hybrid DFT (HSE06) gives SrNi<sub>2</sub>In<sub>3</sub> intermetallic (P6/mmm, No. 191) (remark: doubtful: it includes the strain energy of another functional's geometry) an E<sub>form</sub> of -0.3 eV atom⁻¹.
DFT (r2SCAN) predicts that the niobium vanadium carbide NbVC (P4/nmm, No. 129) has a mean density of states in a window of roughly ±0.2 eV centred on E<sub>F</sub> of 0.388 states/eV per atom, a direction-averaged Drude plasma frequency of 5.051 eV, an intraband plasma frequency ω<sub>p</sub> (E ∥ ab) of 5.488 eV, an intraband plasma frequency ω<sub>p</sub> (E ∥ c) of 4.035 eV, a direction-averaged ρλ of 11.53 10⁻¹⁶ Ω m² and a bulk resistivity × MFP, basal plane of 9.646 10⁻¹⁶ Ω m².
PBEsol+DMFT predicts that B2 CoGa (Pm-3m) has a largest paramagnetic-state d-shell local moment at long times of 0.214 μB, a maximum short-time (τ = 0) d-shell moment of 1.371 μB and a mass enhancement m*/m of 1.484.
DFT (LDA) predicts that the beryllium cadmium telluride BeCd<sub>3</sub>Te<sub>4</sub> (I-42m, No. 121) has an average volume per atom of 29 Å³/atom.